Computed values

a-InGaZnO₄ obtained at a quenching rate of 3 K ps⁻¹, O atom (bonded to 2 Ga and 1 Zn at 1.86 to 1.94 Å), defect-free, melt-quenched sample 1 by DFT-r2SCAN (remark: such values missed their lab check; a learned potential made the glass) => nuclear quadrupole coupling constant C_Q of ¹⁷O 4.40 MHz, EFG tensor asymmetry 0.61